Calculations on a S-for-O substitution in rhombohedral La<sub>3</sub>GaO (space group R-3m, No. 166) (substitution level 1/7) with MS0 yield an average DOS within approximately ±0.4 eV of the Fermi level of 0.665 states/eV per atom. Calculations on Mn3Fe (space group P63/mmc) with r2SCAN yield a ΔE<sub>f</sub> of 0.5 eV per atom.